{"formula": "Li3Fe2RhO6", "sg": "C2/m", "xc": "r2SCAN+U", "enthalpy of formation [eV per atom]": -1.80}
{"formula": "Na3Ca3AlAs4", "sg": "P63mc", "xc": "r2SCAN+rVV10", "enthalpy of formation [eV per atom]": -1.04}
{"formula": "YHfGa6", "sg": "P4/mmm", "xc": "DFT-r2SCAN", "enthalpy of formation [eV per atom]": -0.46}
{"formula": "Ba3Ga2Si3", "sg": "Cmcm", "xc": "DFT-r2SCAN", "enthalpy of formation [eV per atom]": -0.45}
{"formula": "MgNbF6", "sg": "C2/m", "xc": "DFT-r2SCAN", "enthalpy of formation [eV per atom]": -3.48}
{"formula": "Ti3VS6", "sg": "R-3", "xc": "DFT-r2SCAN", "enthalpy of formation [eV per atom]": -1.56}
{"formula": "FeRh2IrO8", "sg": "Cmmm", "xc": "r2SCAN+U", "enthalpy of formation [eV per atom]": -1.14}
{"formula": "K2HgZrI6", "sg": "R3", "xc": "r2SCAN+rVV10", "enthalpy of formation [eV per atom]": -1.14}
{"formula": "YSc4Se6", "sg": "Cmcm", "xc": "DFT-r2SCAN", "enthalpy of formation [eV per atom]": -1.95}
{"formula": "Mn3O4F2", "sg": "C2/m", "xc": "r2SCAN+U", "enthalpy of formation [eV per atom]": -2.17}
{"formula": "NbPd2Pt9", "sg": "P4/mmm", "xc": "DFT-r2SCAN", "enthalpy of formation [eV per atom]": -0.29}
{"formula": "Ba6PI3Br2", "sg": "C2/m", "xc": "r2SCAN+rVV10", "enthalpy of formation [eV per atom]": -1.73}